DFT results

Within PBEsol+DMFT, the (010) La2NiTiO6 surface (space group P21/c, monoclinic) (11.1 Å slab) is found to have a computed band gap of 3.0 eV.
Within optB88-vdW, the In_Pb defect (9-fold site) in Sr5Pb3F (space group Fmmm, orthorhombic) (1-in-12 replacement) (remark: doubtful: it includes the strain energy of another functional's geometry) is found to have a substitution energy of 0.4 eV.